Computed values

Calculations on tetragonal Bi2SrLi2 (P4/nmm) with r2SCAN+rVV10 yield an E_form of -0.77 eV/atom.
With r2SCAN meta-GGA, we obtain for cubic Ni4MgNd (F-43m) (remark: 4f moments left out) a net magnetic moment μ of 0.11 μ_B/atom.
Calculations on Al2BP3O12 (P63/m) with r2SCANh yield a calculated band gap of 7.83 eV.
With strained cells' levels (r2SCAN, without spin-orbit coupling), we obtain for tetragonal GaZn2CuTe4 (I-42m) a deformation potential constant for holes of 1.9 eV.
With r2SCAN meta-GGA, we obtain for CrV2S4 (C2/m) a net magnetic moment μ of 0.00 μ_B/atom.
With r2SCAN meta-GGA, we obtain for the (31-1) surface plane of monoclinic V2Ta2C3 (C2/m) an E_vac − EF of 3.93 eV.
Calculations on orthorhombic GaMn5 (Cmmm) with r2SCAN meta-GGA yield a net magnetic moment μ of 0.00 μ_B/atom.
With r2SCAN meta-GGA, we obtain for the (010) surface plane of orthorhombic Hg2Mg3Se5 (Imm2) a surface formation energy of 0.36 J/m^2.
With r2SCAN meta-GGA, we obtain for trigonal AuPtBa6 (P-31c) a calculated band gap of 0.00 eV.
With r2SCAN+rVV10, we obtain for tetragonal AlAgGeSe4 (I-4) a D_calc of 5.00 g/cc, an energy relative to competing phases of -8 meV per atom and an atomization energy per atom of 3.66 eV/atom.
Calculations on the (10-12) surface plane of trigonal Al4Ti8CN3 (P-3m1) with r2SCAN meta-GGA yield a surface formation energy of 2.09 J/m^2.
Calculations on monoclinic CdCu2GeTe3Se (Cm) with Boltzmann equation in r2SCAN yield a wave-like tunneling fraction of the lattice thermal conductivity at 300 K from the Boltzmann transport equation with r2SCAN of 2.31 %, a ratio of maximum to minimum directional lattice thermal conductivity at 300 K from the Boltzmann transport equation with the r2SCAN functional of 1.19, a minimum principal component of κph(300 K) from the BTE at the r²SCAN level of 3.72 W m⁻¹ K⁻¹, an average phonon linewidth-to-frequency ratio at 300 K from the Boltzmann transport equation with r2SCAN of 2.23 % and an average κL at 300 K (BTE, r2SCAN) of 4.12 W m⁻¹ K⁻¹.
With r2SCAN meta-GGA, we obtain for La6IrO12 (R-3) (remark: without scattering by spins) a κL along a at 300 K (BTE, r2SCAN) of 3.72 W m⁻¹ K⁻¹, a lattice contribution to the thermal conductivity along b at 300 K (Boltzmann transport, r2SCAN meta-GGA) of 3.72 W m⁻¹ K⁻¹, a κL along c at 300 K (r2SCAN-BTE) of 4.65 W m⁻¹ K⁻¹, a direction-averaged phonon thermal conductivity of the isotopically pure crystal at 300 K from the Boltzmann transport equation with r2SCAN of 4.03 W m⁻¹ K⁻¹ and a lattice thermal conductivity along the most conductive direction at 300 K (BTE, r2SCAN) of 4.65 W m⁻¹ K⁻¹.
Calculations on triclinic CuGd3O6 (P-1) with r2SCAN+U yield a ν of the most intense IR absorption of 313 cm^-1, an integrated intensity of the strongest infrared band of 1507 km/mol per formula unit, a volume-normalized sum of all IR mode intensities of 55.05 km/mol per Å³, a fraction of the total IR intensity in the strongest line of 20 % and a maximum zone-center phonon frequency without the nonanalytic correction of 629 cm^-1.
With r2SCAN, from the optical spectrum, we obtain for Mg3Au2Zn (Cmmm) an intraband plasma frequency of 8.03 eV.
Calculations on monoclinic Y8P4S3 (C2/m) with r2SCAN meta-GGA yield an E_form of -1.96 eV/atom.